Pca2₁ HfO2 with Sc on 3.12% and Nb on 3.12% of the cation sites, 0 GPa, Hf30ScNbO64 quasirandom supercell, single configuration
functional: r2SCAN+rVV10
crystal density: 10.242 g/cm3
effective frequency of the polar phonons: 310 1/cm

polar orthorhombic (Pca21) ZrO2 with Gd on 6.25% of the cation sites and compensating vacancies on 1.56% of the O sites, (001) film, -3% biaxial strain, one Zr30Gd2O63 SQS
functional: r2SCAN+rVV10
crystal density: 6.374 g/cm3
effective frequency of the polar phonons: 293 1/cm

polar orthorhombic (Pca21) ZrO2 with Si on 6.25% of the cation sites, (111) film, -1% biaxial strain, one Zr30Si2O64 SQS
functional: r2SCAN+rVV10
crystal density: 5.916 g/cm3
effective frequency of the polar phonons: 291 1/cm

tetragonal P42/nmc Hf0.5Zr0.5O2 with Sr substituting 3.12% of the cation sites and charge-compensating vacancies on 1.56% of the O sites, film constrained in plane to the (111) net of the polar phase, biaxially strained by +1%, own lowest-energy orientation, alloy modeled by one Zr16Hf15SrO63 SQS
functional: r2SCAN+rVV10
remark: the tetragonal cell is distorted, and is tetragonal only on average
crystal density: 8.052 g/cm3
effective frequency of the polar phonons: 203 1/cm

O-deficient, Al-doped monoclinic Hf0.5Zr0.5O2 (P21/c), 6.25% of cation sites holding Al and 1.56% of O sites empty for charge neutrality, film constrained in plane to the (111) net of the polar phase, biaxially strained by -2%, own lowest-energy orientation, alloy modeled by one Hf15Zr15Al2O63 SQS
functional: r2SCAN+rVV10
remark: the monoclinic phase is strongly distorted
crystal density: 7.774 g/cm3
effective frequency of the polar phonons: 311 1/cm

O-deficient, La-doped monoclinic Hf0.5Zr0.5O2 (P21/c), 6.25% of cation sites holding La and 1.56% of O sites empty for charge neutrality, film constrained in plane to the (001) net of the polar phase, biaxially strained by +1%, own lowest-energy orientation, alloy modeled by one Hf15Zr15La2O63 SQS
functional: r2SCAN+rVV10
crystal density: 7.827 g/cm3
effective frequency of the polar phonons: 324 1/cm

P42/nmc tetragonal ZrO2 containing 6.25% cerium on the metal sites, film constrained in plane to the (001) net of the polar phase, biaxially strained by -2%, own lowest-energy orientation, alloy modeled by one Zr30Ce2O64 SQS
functional: r2SCAN+rVV10
crystal density: 6.309 g/cm3
effective frequency of the polar phonons: 245 1/cm

polar orthorhombic (Pca21) ZrO2 with Sb on 12.5% of the cation sites and compensating vacancies on 3.12% of the O sites, 0 GPa, Zr28Sb4O62 quasirandom supercell, single configuration
functional: r2SCAN+rVV10
crystal density: 6.023 g/cm3
effective frequency of the polar phonons: 265 1/cm